DFT results

Q: What does RPBE give for V_O near the SiO₂/Si(110) interface (5.0 Å into the amorphous SiO2 from interface 1, total charge 0, reaction: Si-Si + H2 → Si-H + H-Si) (remark: one path at one site in one model; not checked against measurements)?
A: The forward activation energy is 1.99 eV, the reverse energy barrier is 2.33 eV and the energy difference between final and initial states, E_f − Ei is -0.34 eV.

Task: estimate the r2SCAN result for a Si dangling bond (backed by two Si and one Ge, a model of the Pb1 centre) near the interface of SiO2 on Si0.75Ge0.25(001) strained to Si (1.0 Å into the Si0.75Ge0.25 from interface 1, total charge 0, reaction: Si-H + NH3 → Si-NH2 + H2) (remark: one path at one site in one model; the bonds that change differ from those named; an end point may not be fully relaxed; not checked against measurements).
Answer: forward activation energy 1.89 eV, reverse energy barrier 1.72 eV and energy difference between final and initial states, E_f − Ei 0.16 eV

Q: What does HSE06 give for a Si dangling bond (Si₂Ge back-bonds) near the interface of SiO₂ with Si₀.₅Ge₀.₅(001) strained to the Si lattice (0.8 Å into the Si0.5Ge0.5 from interface 2, total charge +1, reaction: Si-H + H on an anion → bare Si + H2) (remark: one path at one site in one model; the H2 is bound to the site; the reactants have a lower arrangement; this method missed its lab check)?
A: The forward activation energy is 0.25 eV and the energy difference between final and initial states, E_f − Ei is -0.02 eV.

Task: estimate the HSE06 result for V_O near the GeO₂/Ge(001) interface (1.9 Å into the amorphous GeO2 from interface 1, total charge 0, reaction: Ge-Ge + HF → Ge-F + H-Ge) (remark: one path at one site in one model; not checked against measurements).
Answer: forward activation energy 1.88 eV

Task: estimate the HSE06 result for an oxygen vacancy near the a-Al₂O₃/β-Ga₂O₃(2̄01) interface (3.1 Å into the amorphous Al2O3 from interface 1, total charge +2, reaction: H in the O vacancy + H on a nearby anion → the vacancy + H2) (remark: one path at one site in one model; not checked against measurements).
Answer: forward activation energy 0.17 eV, reverse energy barrier 0.22 eV and energy difference between final and initial states, E_f − Ei -0.06 eV

Task: estimate the HSE06 result for a C dangling bond (backed by three Si, a C adatom on the hollow site) near the interface of SiO2 on the polar faces of 4H-SiC (model 3) (0.5 Å into the amorphous SiO2 from interface 1, the Si face, (0001), of 4H-SiC against SiO2, total charge 0, reaction: C• + H2 → C-H + H) (remark: one path at one site in one model; the reactants have a lower arrangement; this method missed its lab check).
Answer: forward activation energy 0.08 eV

Task: estimate the r2SCAN result for a regular Al–O bond near the SiO₂/Al₀.₂₅Ga₀.₇₅N interface on the polar faces (0.1 Å into the amorphous SiO2 from interface 1, the metal face, (0001), of Al0.25Ga0.75N against SiO2, total charge 0, reaction: Al-O + H2O → Al-OH + H-O) (remark: one path at one site in one model; may include a change elsewhere in the stack; not checked against measurements).
Answer: forward activation energy 2.39 eV, reverse energy barrier 0.15 eV and energy difference between final and initial states, E_f − Ei 2.23 eV

Task: estimate the r2SCAN result for Si DB with Si_2O backbonding near the HfSiO₄/Si(001) interface (0.6 Å into the Si from interface 2, the lower (001) face of Si against HfSiO4, total charge 0, reaction: Si-H + H′2 → Si-H′ + HH′) (remark: one path at one site in one model; the same calculation in HSE06 missed its lab check).
Answer: forward activation energy 2.04 eV, reverse energy barrier 2.04 eV and energy difference between final and initial states, E_f − Ei -0.01 eV

Task: estimate the HISS result for a regular Si-Si bond near the interface of SiO2 on relaxed Si0.25Ge0.75(001) (0.7 Å into the Si0.25Ge0.75 from interface 2, total charge 0, reaction: Si-Si + H2O → Si-OH + H-Si) (remark: one path at one site in one model; the bonds that change differ from those named; the reactants have a lower arrangement; not checked against measurements).
Answer: forward activation energy 2.09 eV and energy difference between final and initial states, E_f − Ei 0.35 eV

Task: estimate the HISS result for Si DB with Si_2O backbonding near the Al₂O₃/Si(001) interface (0.6 Å into the Si from interface 1, the upper (001) face of Si against Al2O3, total charge 0, reaction: Si-H → bare Si + H on a nearby anion) (remark: one path at one site in one model; the same calculation in HSE06 missed its lab check).
Answer: forward activation energy 2.19 eV

Q: What does HSE06 give for V_N near the interfaces of Si₃N₄ on polar-terminated Al₀.₂₅Ga₀.₇₅N (1.4 Å into the amorphous Si3N4 from interface 2, the N face, (000-1), of Al0.25Ga0.75N against Si3N4, total charge +1, reaction: the N vacancy + H2 → 2 H on its cations) (remark: one path at one site in one model; the bonds that change differ from those named; the reactants have a lower arrangement; not checked against measurements)?
A: The forward activation energy is 0.80 eV and the energy difference between final and initial states, E_f − Ei is -0.37 eV.

Q: What does HISS give for a dangling-bond center As2O≡In• near the interface between Al₂O₃ and an In-terminated InAs(001) substrate (0.7 Å into the InAs from interface 2, the lower cation-terminated (001) face of InAs against Al2O3, total charge 0, reaction: In• + NH3 → In-NH2 + H) (remark: one path at one site in one model; the released atom ends up bonded, not free; more than one step, with one saddle converged; a carrier stays in the bands, so the reacting atoms have another charge; not checked against measurements)?
A: The forward activation energy is 2.24 eV and the reverse energy barrier is 0.98 eV.

Q: What does LC-ωPBE give for trivalent Si center back-bonded to two N atoms and one O atom near the Si(001)/Si₄O₅N₂ interface (1.9 Å into the amorphous Si4O5N2 from interface 1, total charge 0, reaction: Si• + H2S → Si-SH + H) (remark: one path at one site in one model; not checked against measurements)?
A: The forward activation energy is 0.67 eV, the reverse energy barrier is 0.13 eV and the energy difference between final and initial states, E_f − Ei is 0.53 eV.

Task: estimate the HSE06 result for a near-interface Si dangling bond backed by three Si, HfO₂ on Si(001) (0.7 Å into the Si from interface 2, the lower (001) face of Si against HfO2, total charge 0, reaction: Si-F + H2O → Si-OH + HF) (remark: one path at one site in one model; an end point may not be fully relaxed; more than one step, with one saddle converged; the path dips below its start; not checked against measurements).
Answer: forward activation energy 0.73 eV

Q: What does r²SCAN+rVV10 give for an O dangling bond (backed by one Hf) near the interface of amorphous HfO₂ on monolayer MoS₂ (1.4 Å into the amorphous HfO2 from interface 1, total charge 0, reaction: O-H + H′2 → O-H′ + HH′) (remark: one path at one site in one model; more than one step, with one saddle converged; not checked against measurements)?
A: The forward activation energy is 1.19 eV and the reverse energy barrier is 1.19 eV.

Q: What does HISS give for V_O near the interfaces of SiO₂ on polar-terminated GaN (1.1 Å into the amorphous SiO2 from interface 2, the N face, (000-1), of GaN against SiO2, total charge +1, reaction: Si-H-Si → Si-Si + H on a nearby anion) (remark: one path at one site in one model; not checked against measurements)?
A: The forward activation energy is 2.10 eV, the reverse energy barrier is 2.33 eV and the energy difference between final and initial states, E_f − Ei is -0.24 eV.

Task: estimate the HSE06 result for a dangling bond on a Ga atom back-bonded to two As and one O, near the interface between Al₂O₃ and In₀.₅Ga₀.₅As(001) terminated by cations (0.5 Å into the In0.5Ga0.5As from interface 2, the lower cation-terminated (001) face of In0.5Ga0.5As against Al2O3, total charge -1, reaction: Ga-H → bare Ga + H in a nearby bond) (remark: one path at one site in one model; the bonds that change differ from those named; not checked against measurements).
Answer: forward activation energy 1.35 eV, reverse energy barrier 0.47 eV and energy difference between final and initial states, E_f − Ei 0.88 eV

Q: What does RPBE give for an O vacancy near the interface of amorphous SiO2 on monolayer MoS2 (2.5 Å into the amorphous SiO2 from interface 1, total charge 0, reaction: Si-Si + HCl → Si-Cl + H-Si) (remark: one path at one site in one model; not checked against measurements)?
A: The forward activation energy is 1.11 eV, the reverse energy barrier is 2.73 eV and the energy difference between final and initial states, E_f − Ei is -1.62 eV.

Task: estimate the RPBE result for model 2 of the a-HfO₂/a-SiO₂ interface with a nearby oxygen vacancy (5.3 Å into the amorphous SiO2 from interface 1, total charge 0, reaction: Si-Si + a free H atom → Si• + H-Si, or a bridge of H) (remark: one path at one site in one model; not checked against measurements).
Answer: forward activation energy 0.11 eV, reverse energy barrier 1.72 eV and energy difference between final and initial states, E_f − Ei -1.60 eV

Task: estimate the HSE06 result for a C dangling bond (backed by three Si) near the interface of Al2O3 on 4H-SiC(0001) (0.9 Å into the 4H-SiC from interface 2, the C face, (000-1), of 4H-SiC against Al2O3, total charge 0, reaction: C-H → bare C + H on a nearby anion) (remark: one path at one site in one model; a higher saddle may be missing; this method missed its lab check).
Answer: forward activation energy 3.90 eV and reverse energy barrier 0.83 eV

Q: What does HISS give for the oxygen vacancy near the interface between amorphous Al₂O₃ and ZnO(112̄0) (2.1 Å into the amorphous Al2O3 from interface 1, total charge +2, reaction: H in the O vacancy + H on a nearby anion → the vacancy + H2) (remark: one path at one site in one model; only one step of a longer route, starting from an intermediate; the reactants have a lower arrangement; not checked against measurements)?
A: The forward activation energy is 0.23 eV and the energy difference between final and initial states, E_f − Ei is -0.27 eV.

Q: What does r²SCAN+rVV10 give for a Ge dangling bond (backed by three Ge) near the interface of HfO2 on Ge(001) (0.7 Å into the Ge from interface 2, the lower (001) face of Ge against HfO2, total charge 0, reaction: Ge-H + HF → Ge-F + H2) (remark: one path at one site in one model; an end point may not be fully relaxed; more than one step, with one saddle converged; the path dips below its start; HSE06 and r2SCAN have different tops; not checked against measurements)?
A: The forward activation energy is 1.38 eV.